{"compound": "Mg3CdTa2Pd18", "space_group": "I4mm", "method": "r2SCAN", "formation energy [eV/atom]": -0.49}
{"compound": "TaCrP", "space_group": "P31m", "method": "r2SCAN", "remark": "doubtful: the cells may be in different spin or electronic states, so their differences needn't come from the stated change", "maximum atom-resolved spin moment [μ_B]": 0.000}
{"compound": "α-Cu3V2O8", "system": "iron on the copper site (5-fold site), 1 out of 6", "method": "PBEsol", "remark": "doubtful: the moment doesn't fit the electron count, so bands are partly filled on this k-mesh", "N(E) within ~0.4 eV of EF [states/eV per atom]": 0.322, "electron spin polarization in an energy window around EF [%]": -31.35, "net magnetic moment of the simulation cell (spin only) [μ_B]": 5.313, "maximum atom-resolved spin moment [μ_B]": 3.587}
{"compound": "Y3Cu", "space_group": "P4/mmm", "method": "r2SCAN", "formation energy [eV/atom]": -0.08}
{"compound": "MgF2", "system": "(110) film, about 10 Å thick", "method": "PBEsol", "IP [eV]": 8.77}
{"compound": "WSe6ICl6", "space_group": "P-1", "system": "phosphorus on the selenium site (site 3 of 3), 1 out of 12", "method": "HSE06+D3(BJ)", "N(E) within ~0.4 eV of EF [states/eV per atom]": 0.397}
{"compound": "FeCo4Ni7", "space_group": "P-1", "method": "MEAM (force field)", "compression modulus [GPa]": 195}
{"compound": "Ba2YSnO6", "space_group": "Fm-3m", "system": "C substituting for O, 16.7% C", "method": "AM05", "N(E) within ~0.4 eV of EF [states/eV per atom]": 0.452}
{"compound": "W3MoSe3Te5", "space_group": "P3m1", "system": "platinum on the tungsten site (next to 6 Se), 1 out of 9", "method": "RS-DDH", "theoretical gap between the highest occupied and lowest unoccupied levels [eV]": 0.000, "net magnetic moment of the simulation cell (spin only) [μ_B]": 2, "maximum atom-resolved spin moment [μ_B]": 0.650}
{"compound": "Pb3S2Br2", "space_group": "C2/m", "system": "(110) surface, 8.0 Å film", "method": "sX-LDA", "remark": "doubtful: it includes the strain energy of another functional's geometry", "surface energy per unit area [J/m^2]": 0.30}
{"compound": "MgLaYAg(110) surface", "space_group": "P4mm", "system": "7.9 Å thick film", "method": "r2SCAN", "average nearest-neighbor distance [angstrom]": 3.127, "height difference between the highest and lowest nuclei in the film [angstrom]": 5.405, "shortest interatomic distance [angstrom]": 2.972}
{"compound": "CaLa4Te5", "space_group": "I4/mmm", "system": "(110) surface, 12.7 Å film", "method": "LDA", "N(E) within ~0.2 eV of EF [states/eV per atom]": 0.554}
{"compound": "CaC6", "space_group": "R-3m", "system": "(10-10) surface, 3.7 Å film", "method": "PBEsol", "theoretical bandgap [eV]": 0.00, "observed": "bulk CaC6 (R-3m): band gap = 0 eV (a metal, no gap)"}
{"compound": "Pt2AgGe", "space_group": "C2/m", "method": "HISS+SOC", "N(E) within ~0.4 eV of EF [states/eV per atom]": 0.253}
{"compound": "La3Ag2Al7", "space_group": "R-3m", "system": "lead on the silver site, 1 out of 8", "method": "rMS-RPBEl", "N(E) within ~0.4 eV of EF [states/eV per atom]": 0.379}
{"compound": "HfZrS3Te", "space_group": "Pm", "system": "two-dimensional (2D) nanosheet, thickness 1 layer", "method": "HSE06+D3", "theoretical bandgap [eV]": 0.60}
{"compound": "HfFePtAl", "space_group": "F-43m", "method": "LDA", "magnetization M [Bohr magnetons per atom]": 0.24}
{"compound": "Mg2RhAu", "space_group": "Fm-3m", "method": "r2SCAN+SOC", "N(E) within ~0.2 eV of EF [states/eV per atom]": 0.466, "average Fermi velocity [10⁵ m/s]": 5.794}
{"compound": "Mn2ZnC", "space_group": "P63/mmc", "system": "N substituting for C, 12.5% N", "method": "PBEsol+DMFT", "largest long-lived d-shell local moment in the paramagnetic state [μ_B]": 1.675, "maximum equal-time d-shell moment [μ_B]": 2.479}
{"compound": "Y5HfN6", "space_group": "C2/m", "system": "neutral yttrium monovacancy (site 2 of 3), 36-atom simulation cell, with respect to the elemental phases", "method": "r2SCAN", "formation enthalpy [eV]": 4.85}
{"compound": "TaW4Mo(11-20) surface", "space_group": "P-3m1", "system": "11.2 Å thick film", "method": "MS0", "N(E) within ~0.2 eV of EF [states/eV per atom]": 0.586}
{"compound": "La3Ag4Sn2Ge2", "space_group": "C2/m", "system": "(110) surface, 12.9 Å film", "method": "PBEsol", "work function [eV]": 3.50}
{"compound": "GaAl2PSb2", "space_group": "P3m1", "system": "zinc on the aluminum site (next to 4 Sb), 1 out of 18", "method": "N12", "theoretical gap between the highest occupied and lowest unoccupied levels [eV]": 0.000}
{"compound": "HfVGe", "space_group": "P4/nmm", "system": "(100) surface, 11.0 Å film", "method": "HSE06", "theoretical bandgap [eV]": 0.00}